Simulation summary

Cl substituting for S (site 4 of 4) in Pt5S4Se3Te3 (space group P1) (1 in 8) was studied in HSE06+D3(BJ), where its ΔE_sub equals 0.6 eV.
Within PBEsol, silicon incorporated on the carbon sublattice (site 2 of 2) in Hf₅Ga₂C₃ (space group C2/m) (1 in 9) is found to have a DOS near EF (about ±0.4 eV) of 0.305 states/eV per atom.
Within HSE06+D3, SnPtS₂Se₂ (space group C2/m) is found to have a calculated energy band gap of 1.4 eV.
Ni₃Cu₂Ga (space group Cmmm) was studied in MACE-MPA-0 (machine-learned potential), where its minimum optical phonon frequency ω_min at the Γ point (imaginary modes negative) equals 122.8 cm-1.
Within PBEsol, La substituting for Sr in Sr3MoO6 (space group R-3) (1 in 12) is found to have a calculated largest energy gap near the Fermi level of 2.594 eV and a calculated energy gap between occupied and unoccupied states of 0.000 eV.
Within r2SCAN, vanadium incorporated on the hafnium sublattice (site 2 of 2) in Hf₃Pd₄Bi₂Sb₂ (space group Fmm2) (1 in 9) is found to have a ΔE_sub of 2.0 eV.
Within rVV10, a neutral sulfur-site vacancy (site 4 of 4) in HfZrNb₂S₈ (space group C2/m) (24-atom cell) is found to have a DOS near EF (about ±0.4 eV) of 0.585 states/eV per atom.
Ti₃AgCu₄ (space group Pmm2) was studied in LDA, where its DOS near EF (about ±0.4 eV) equals 0.833 states/eV per atom.